When an O vacancy with added N near the interface of orthorhombic Hf0.5Zr0.5O2(100) on amorphous SiO2 (0.3 Å into the orthorhombic Hf0.5Zr0.5O2 from interface 1) is calculated with DFT-r2SCAN (remark: one site in one model; a metastable level in HSE06; the same calculation in HSE06 missed its lab check), the ε(0/-1) − E_VBM (orthorhombic Hf0.5Zr0.5O2) is 1.40 eV.